First-principles data

We ran scalar-relativistic Hartree-Fock on a pair of neutral N and Cr atoms in vacuum (lowest electronic state found, relative to the separate atoms) (remark: not checked against measurements) and found that its V(r = 0.8 Å) is 61.79 eV, its V(r = 0.9 Å) is 34.83 eV, its V(r = 1 Å) is 20.10 eV, its V(r = 1.1 Å) is 11.79 eV, its V(r = 1.2 Å) is 7.101 eV and its V(r = 1.3 Å) is 4.530 eV.

We ran scalar-relativistic MP2 on a pair of neutral Rb and Mo atoms in vacuum (lowest electronic state found, relative to the separate atoms) (remark: not checked against measurements) and found that its V(r = 1.6 Å) is 17.26 eV, its V(r = 1.8 Å) is 8.168 eV and its V(r = 2 Å) is 4.244 eV.

We ran scalar-relativistic Hartree-Fock on a pair of neutral Br and Ru atoms in vacuum (lowest electronic state found, relative to the separate atoms) (remark: not checked against measurements) and found that its V(r = 1.3 Å) is 48.52 eV, its V(r = 1.4 Å) is 31.50 eV, its V(r = 1.5 Å) is 20.02 eV, its V(r = 1.6 Å) is 12.43 eV, its V(r = 1.8 Å) is 3.973 eV and its V(r = 2 Å) is 0.204 eV.

When a pair of neutral Ba and Ta atoms in vacuum (lowest electronic state found, relative to the separate atoms) is calculated with scalar-relativistic ωB97M-V (remark: not checked against measurements; lacks spin-orbit coupling, which matters here), the V(r = 1.2 Å) is 135.2 eV, the V(r = 1.3 Å) is 90.50 eV, the V(r = 1.4 Å) is 60.15 eV, the V(r = 1.5 Å) is 39.95 eV, the V(r = 1.6 Å) is 26.32 eV and the V(r = 1.8 Å) is 11.02 eV.

When a pair of neutral Br and Ir atoms in vacuum (lowest electronic state found, relative to the separate atoms) is calculated with scalar-relativistic CCSD(T) (remark: not checked against measurements; lacks spin-orbit coupling, which matters here), the V(r = 1.8 Å) is 1.309 eV, the V(r = 2 Å) is -1.850 eV and the V(r = 2.2 Å) is -2.815 eV.

We ran scalar-relativistic CCSD(T) on a pair of neutral Tc and Lu atoms in vacuum (lowest electronic state found, relative to the separate atoms) (remark: not checked against measurements) and found that its V(r = 0.4 Å) is 6988.1 eV, its V(r = 0.45 Å) is 4891.7 eV, its V(r = 0.5 Å) is 3430.6 eV, its V(r = 0.6 Å) is 1788.4 eV, its V(r = 0.7 Å) is 1008.2 eV and its V(r = 0.8 Å) is 587.2 eV.

When a pair of neutral P and Pb atoms in vacuum (lowest electronic state found, relative to the separate atoms) is calculated with scalar-relativistic CCSD(T) (remark: not checked against measurements; lacks spin-orbit coupling, which matters here), the V(r = 1 Å) is 147.3 eV, the V(r = 1.1 Å) is 95.38 eV, the V(r = 1.2 Å) is 62.67 eV, the V(r = 1.3 Å) is 41.26 eV, the V(r = 1.4 Å) is 26.83 eV and the V(r = 1.5 Å) is 16.93 eV.

When an isolated pair of neutral He and Cr atoms (lowest electronic state found, relative to the separate atoms) is calculated with scalar-relativistic r2SCAN (remark: not checked against measurements), the V(r = 2 Å) is 0.377 eV, the V(r = 2.2 Å) is 0.243 eV, the V(r = 2.4 Å) is 0.159 eV, the V(r = 2.6 Å) is 0.103 eV and the V(r = 2.8 Å) is 0.066 eV.

We ran scalar-relativistic Hartree-Fock on a pair of neutral Cs and Re atoms in vacuum (lowest electronic state found, relative to the separate atoms) (remark: not checked against measurements; lacks spin-orbit coupling, which matters here) and found that its V(r = 2 Å) is 8.772 eV, its V(r = 2.2 Å) is 5.316 eV, its V(r = 2.4 Å) is 3.592 eV, its V(r = 2.6 Å) is 2.580 eV, its V(r = 2.8 Å) is 1.782 eV and its V(r = 3 Å) is 1.190 eV.

When a pair of neutral Cd and Ba atoms in vacuum (lowest electronic state found, relative to the separate atoms) is calculated with scalar-relativistic PBE0 (remark: not checked against measurements), the V(r = 2.4 Å) is 2.564 eV, the V(r = 2.6 Å) is 1.481 eV, the V(r = 2.8 Å) is 0.841 eV, the V(r = 3 Å) is 0.516 eV, the V(r = 3.25 Å) is 0.216 eV and the V(r = 3.5 Å) is 0.013 eV.

We ran scalar-relativistic MP2 on an isolated pair of neutral Ag and Cs atoms (lowest electronic state found, relative to the separate atoms) (remark: not checked against measurements) and found that its V(r = 1.6 Å) is 21.96 eV, its V(r = 1.8 Å) is 9.398 eV, its V(r = 2 Å) is 3.721 eV, its V(r = 2.2 Å) is 1.067 eV, its V(r = 2.4 Å) is -0.263 eV and its V(r = 2.6 Å) is -0.975 eV.

When a pair of neutral Al and Hf atoms in vacuum (lowest electronic state found, relative to the separate atoms) is calculated with scalar-relativistic PBE0 (remark: not checked against measurements), the V(r = 0.6 Å) is 732.8 eV, the V(r = 0.7 Å) is 427.2 eV and the V(r = 0.8 Å) is 267.0 eV.